Computed values

Cu9 Ni1 (Cm) (-3% uniaxial strain along [001]) was studied in MEAM (force field), where its energy relative to the unstrained cell equals 4.041 meV/atom and its uniaxial stress, positive in tension equals -3.596 GPa.
Ta12 Ti1 W2 Zr1 (Fm3̄) (+3% uniaxial strain along [110], other dimensions held) was studied in CHGNet 0.3.0 (machine-learned potential), where its energy relative to the unstrained cell equals 11.60 meV/atom and its uniaxial stress, positive in tension equals 6.226 GPa.
Ga1 In5 P3 Sb3 (P3m1) (+2.4% uniaxial strain along [0001]) was studied in r2SCAN meta-GGA, where its energy relative to the unstrained cell equals 4.983 meV/atom and its uniaxial stress, positive in tension equals 2.292 GPa.
Within rVV10, C₁₀H₇N₃ (P1̄) (+2.4% biaxial strain in the (010) plane) is found to have an energy relative to the unstrained cell of 0.806 meV/atom and a mean in-plane stress, positive in tension of 0.520 GPa.
Within r2SCAN meta-GGA, PtS (P42/m) (+2% biaxial strain in the (100) plane) is found to have an energy relative to the unstrained cell of 9.553 meV/atom and a mean in-plane stress, positive in tension of 4.401 GPa.
Cs2 S3 Si1 (C2/m) (+3% uniaxial strain along [100]) was studied in r2SCAN meta-GGA, where its energy relative to the unstrained cell equals 2.007 meV/atom and its uniaxial stress, positive in tension equals 0.679 GPa.
Ni3 Se4 Tl2 (Fmmm) (+2.4% shear strain between [010] and [100]) was studied in BEEF-vdW, where its energy relative to the unstrained cell equals 0.492 meV/atom and its shear stress equals 0.277 GPa.
chalcopyrite copper aluminum ditelluride (-1.6% uniaxial strain along [100]) was studied in PET-OMat-S (machine-learned potential), where its energy relative to the unstrained cell equals 0.787 meV/atom and its uniaxial stress, positive in tension equals -0.540 GPa.